DFT results

formula & system & functional & remark & segregation energy from the same sort of site in bulk NiAl (negative if bound) at the most stable site [eV] \\
\hline
Si substituting for Ni at the Σ7 (321)[-111] symmetric tilt grain boundary in CsCl-type NiAl & 1.09 solute atoms per nm² & PBEsol & not checked against measurements & -1.28 \\